Compound  Space group  Method  Remark  Formation energy [eV/atom]
Ru2Pt  Immm  SevenNet-l3i5 (machine-learned potential)  -  0.02
RuCo3Si8  Cmmm  revPBE  doubtful: it includes the strain energy of another functional's geometry  -0.31